According to HSE06, a Rh substitutional on Zr (RhZr) in monoclinic zirconium oxide (space group P21/c) (charge +2, spin 3/2, about C1 symmetry, nucleus: Zr with 7 O at 2.03 to 2.29 Å, 3.8 Å from the atom with the most spin) (remark: hardly checked against measurements for such a metal; a lower, rearranged state exists; the isotropic part lacks core polarization) has a Zr-91 spin-dipolar hyperfine constant A_dip (A∥ = A_iso + 2A_dip) of 0.33 MHz.
According to r2SCAN on HSE06 geometries, W on Hf's site next to a vacancy of Zr in HfZrO4 (space group Pc) (polar orthorhombic phase, Hf and Zr in alternate (001) planes, charge -1, spin 1/2, about C1 symmetry, nucleus: Zr with 7 O at 2.00 to 2.29 Å, 2.13 Å from the atom with the most spin) (remark: this charge is never the stable one; the isotropic part lacks core polarization; in a test radical the isotropic part was over 25% off the all-electron value) has a Zr-91 spin-dipolar hyperfine constant A_dip (A∥ = A_iso + 2A_dip) of -1.34 MHz.